Computed values

According to r²SCAN+rVV10, As3 K2 La3 (P6_3/mcm) (ISPIN = 1) has an atomic volume of 29.6 A^3/atom. At the r2SCAN level, B2 Be1 N4 Si1 (Pmn2_1) shows a G of 262 GPa and a Young's modulus E of 611 GPa. At the HSE06 level, As2 Hg1 Sn6 (Fd-3m) shows a computed band gap Eg of 0.95 eV. According to r2SCAN, O8 Sr6 Zr1 (Fm-3m) has an atomic volume of 17.4 A^3/atom. According to r2SCAN, Bi2 Na3 O6 (P2/c) has a computed band gap Eg of 0.00 eV. According to r2SCAN, MgRu2Ge2 (I4/mmm) has a density of 8.42 g/cm3, an E_coh per atom of 4.70 eV per atom and a DOS at the Fermi level of 0.069 per eV per atom. According to HSE06+D3, S14 W3 (P3) has a computed Eg^dir of 2.58 eV, a computed band gap including spin-orbit coupling of 2.21 eV, a density of 4.32 g/cm3 and an energy above the convex hull of competing phases of 48 meV/atom. At the r2SCAN level, Pt2Ga (Pnma) shows a net spin moment of 0.00 Bohr magnetons per atom.